* rearranged form of bare β-Ga2O3(010), recoil ejection of O from the surface, outermost O atom with 2 O-Ga bonds to the surface, 8.276 eV recoil along the outward surface normal, 1.37 nm² cell, 0 K, single trajectory: r2SCAN molecular dynamics largest force drawing O back toward the surface 4.72 eV/Å, O height change z − z$_{0}$ at the peak restoring force 0.98 Å, polar emission angle as the O comes clear of the surface 58 degrees, lateral kinetic energy of the O atom as it clears the surface 0.88 eV, slab kinetic energy as the O atom clears the surface 0.43 eV, Δr$_{max}$ of the slab atoms as the ejected O comes clear 0.48 Å
* AlH$_{2}$(CH$_{2}$CHCH$_{2}$)(a) → AlH(CH$_{2}$CHCH$_{2}$)(a) + H(a) on CoAl(110)-Al/Co: optB88-vdW//rev-vdW-DF2 (remark: this method puts whole depositions too far uphill) reaction energy relative to isolated adsorbed species, without coadsorbate interactions -0.03 eV
* elementary step WO(C$_{2}$H$_{4}$)F$_{3}$* + * → WOF$_{3}$* + C$_{2}$H$_{4}$* on W(110): RPBE//rev-vdW-DF2 E$_{TS}$ − E$_{IS}$, with the adsorbed reactant as initial state 0.42 eV
* pair of neutral P and Rh atoms in vacuum, lowest state identified, atoms colliding head-on, vs. initial relative kinetic energy: scalar-relativistic ωB97M-V (remark: not checked against measurements) minimum interatomic separation R$_{min}$ in a collision at 1 eV 1.592 Å, minimum interatomic separation R$_{min}$ in a collision at 3 eV 1.532 Å, minimum interatomic separation R$_{min}$ in a collision at 10 eV 1.403 Å, minimum interatomic separation R$_{min}$ in a collision at 30 eV 1.226 Å, minimum interatomic separation R$_{min}$ in a collision at 100 eV 0.996 Å, minimum interatomic separation R$_{min}$ in a collision at 300 eV 0.777 Å
* tungsten silicide [I4/mmm], vacant tungsten site: RPBE + defect scattering theory (remark: not checked against measurements; only the initial slope, as a whole at.% may add far less) direction-averaged residual resistivity per atomic percent in the dilute limit 69.0 μΩ cm per at.%
* GaMg$_{2}$Li [Fm$\bar{3}$m], relaxed using the r2SCAN functional: hybrid DFT (HSE06) areal ballistic conductance for transport normal to the (001) plane 0.305 ×10¹⁵ S/m², areal ballistic conductance for transport normal to the (110) plane 0.305 ×10¹⁵ S/m², areal ballistic conductance for transport normal to the (111) plane 0.303 ×10¹⁵ S/m²
* ordered Hf$_{0.5}$Zr$_{0.5}$O$_{2}$ [Cmmm], germanium replacing zirconium: DD-RSH-CAM no-phonon line energy for electron trapping by the defect in charge state +1 4.91 eV, Franck-Condon shift d$_{FC}$ for capture of an electron by a center of charge +1 1.62 eV, average phonon energy ⟨ħω⟩ for electron trapping at a defect of charge +1 50 meV, lower bound on the HR factor for electron capture at charge +1 32.4, configuration-coordinate crossing-point barrier for electron capture by the +1 charge state 1.67 eV, luminescence band maximum for radiative capture of an electron by the defect with charge +1 3.29 eV
* hydroxylated m-ZrO$_{2}$($\bar{1}$11) with 4.5 × 10¹⁴ bridging OH/cm², tricarbonyl(1,3-cyclohexadiene)ruthenium adsorbed, 1.33 nm² surface unit cell, gas-phase pressure of 10 Pa: transition-state theory on rev-vdW-DF2//r2SCAN+rVV10 (remark: not checked against measurements) base-10 logarithm of the equilibrium fractional coverage of the intact adsorbate at 250 °C, without reactions -8.8
* a regular Ga-O bond near the interface of amorphous Al2O3 on amorphous InGaZnO4, 2.3 Å into the amorphous InGaZnO4 from interface 1, total charge 0, reaction: among the atoms of Ga-O + HF, a step that breaks Ga-O and O-H and forms O-H: r2SCAN+rVV10 (remark: one path at one site in one model; a more direct path may be much lower; not checked against measurements) ΔE$_{TS}$ vs. neutral site + HF(g) -0.11 eV
* gaseous P(tBu)⁺, doublet, rearranged, cation of: (tert-butyl)phosphorus: ωB97X-D3(BJ) closest P-C distance 1.758 Å
* gaseous SiH2(C2H4), name: (ethylene)dihydridosilicon: ωB97M-V//ωB97X-D3(BJ) (remark: not checked against measurements; spin-contaminated; the ion is at best metastable) vertical detachment energy (VDE) of the structurally rearranged anion 1.32 eV
* WAl5 [P6322], (10-11) surface, outer planes as cut: Al/Al/Al/Al at depths of 0.0/0.3/0.6/0.9 Å, number 2 by rising energy of 2 such terminations, which differ deeper down: optB88-vdW//rev-vdW-DF2 (remark: not checked against measurements) specific surface energy (at mid-range chemical potentials) 1.5 J/m^2
* Cu(111) (clean surface), reaction HfCl4 → HfCl3* + Cl* at a full inhibitor layer of 1,2,4-triazole (bound by triazole → C2H2N3* + ½ H2; 5.4 per nm²), less one molecule per cell,, 1.48 nm² surface unit cell, gas-phase pressure of 10 Pa: transition-state theory on r2SCAN+rVV10 (remark: not checked against measurements; the inhibitors move aside, over an unknown barrier; with estimated vibrations) Arrhenius activation energy referenced to the adsorbed state at 250 °C 0.27 eV, lg(A/s⁻¹) for the forward reaction of the adsorbed reactant, T = 250 °C 13.1, common logarithm of the forward reaction rate coefficient (per second, from the adsorbed state) at 250 °C 10.5, log10 of the rate constant of the reverse reaction in s⁻¹ at 250 °C 11.6, lg(r$_{f}$ / s⁻¹) per site, reverse reaction excluded, T = 250 °C 4.1
* solid W(C2HF2N)(CO)5 (C2HF2N has SMILES [C-]#[N+]C(F)F), molecular crystal, sp. gr. P$\bar{1}$, Z(primitive) = 2, assumed isotypic with the Cr analogue: r2SCAN+rVV10//rev-vdW-DF2 (remark: the same calculation in rev-vdW-DF2 missed its lab check on differences between like compounds) magnitude of the static lattice energy (vibrations neglected) 109.9 kJ mol⁻¹, enthalpy of sublimation at 298 K 104.2 kJ mol⁻¹
* CsCl-type IrAl(110) carrying a lone Ir adsorbate in every surface cell, surface area per cell: 101 Å²: PBEsol + Boltzmann transport (remark: the same calculation in r2SCAN missed its lab check on pure metals; a wider cell would probably scatter more) degree of diffuse electron scattering, 1 - p (0 when purely specular) 0.298, resistivity increase due to surface scattering times film thickness, per surface, for thick films, averaged over the direction of current flow 12.16 μΩ cm nm, Δρ·d per surface, thick-film limit, I ∥ [001] 5.21 μΩ cm nm, Δρ·d per surface, thick-film limit, I ∥ [1$\bar{1}$0] 18.90 μΩ cm nm, defect cross-section for diffuse scattering 6.7 Å², increase in ρt over the clean surface, normalized to 1 defect per nm² 2.73 μΩ cm nm
* NH$_{2}$/NH-terminated amorphous Si$_{3}$N$_{4}$ (4.3 NH$_{2}$/nm², 4.3 NH/nm²), reaction WF6 → WF5* + F* at a full inhibitor layer of acetylacetone (enol) (bound by Hacac + NH2* → C5H7O2* + NH3; 3.4 per nm²), 1.16 nm² surface unit cell: rev-vdW-DF2//r2SCAN+rVV10 (remark: not checked against measurements; from a constrained structure, not a true saddle; its edge-sharing tetrahedra may be unusually reactive; its electronic state is in doubt; one patch of a glass that a learned potential made; the slab has a lower form) surface reaction barrier starting from the adsorbed state 1.69 eV